Calculated properties

Calculations on the band of the O-H stretch of hydrogen-bonded OH bonded to Si (one mode per cell) at the reacting site after the step O-HfCl3* + NH3 → O-HfCl2(NH2)* + HCl (earlier: HfCl4 binds at O-H and loses Cl as HCl) on SiO2(101) (α-cristobalite, 4.9 single silanols/nm²) (slab model with a cell area of 1.6 nm²) with r²SCAN+rVV10 (remark: such values missed their lab check in r2SCAN+rVV10; the product may have lower forms) yield a harmonic vibrational wavenumber ν̃ of 3100 cm-1 and a harmonic frequency with H replaced by D of 2266 cm-1.
Calculations on magnesium on the silicon site in β-silicon nitride (charge 0, Cs symmetry, local vibrational mode: the 2nd highest of 6, mostly of atoms other than the defect's Mg) with PBEsol at r²SCAN's lattice (remark: may lie within the host's longitudinal optical band) yield an ω_harm of 1142 cm-1.
With r²SCAN+rVV10, we obtain for the band of the twist of SiH2 bonded to two Si (one mode per cell) at the reacting site before the step Cl* + H* → HCl(g) (with both atoms from the first of two neighbouring top atoms that aren't dimerised (SiH-Cl and SiH-H); each site atom also has an outer H) on Si(001)-2×1 with all other surface sites capped by H (slab model with a cell area of 2.4 nm²) a harmonic vibrational wavenumber ν̃ of 601 cm-1 and a harmonic frequency with H replaced by D of 426 cm-1.
Calculations on the band of the O-H stretch of hydrogen-bonded OH bonded to two Hf (the higher in wavenumber of 2 such; one mode per cell) on amorphous HfO2 surface model (OH coverage = 6.7 nm⁻²) (slab model with a cell area of 1.2 nm²) with PBEsol (remark: such values missed their lab check in r2SCAN+rVV10; one small patch, and a learned potential made the glass) yield a harmonic vibrational wavenumber ν̃ of 3331 cm-1.
With rev-vdW-DF2, we obtain for the band of the symmetric C-H stretch of CH3 bonded to C (3 modes per cell) at the reacting site after the step Ge-H* + Hf(NEtMe)4 → Ge-Hf(NEtMe)3* + HNEtMe on dimerized Ge(100) slab (2×1 reconstruction, one terminal H per dimer atom) (slab model with a cell area of 1.3 nm²) (remark: the product may have lower forms) a harmonic vibrational frequency (intensity-weighted average) of 2941 cm-1.
With r²SCAN+rVV10, we obtain for a gain peak (mostly the antisymmetric deformation of CH3 bonded to Si) in the infrared difference spectrum (after less before, reacting groups only, field normal to the surface, 20 cm-1 line width) of the step Si-H* + SiMe3(NMe2) → Si-SiMe3* + HNMe2 on H-passivated 4H-SiC(0001) with one H per top-layer Si atom (slab model with a cell area of 1.0 nm²) (remark: the product may have lower forms) a harmonic vibrational wavenumber ν̃ of 1463 cm-1.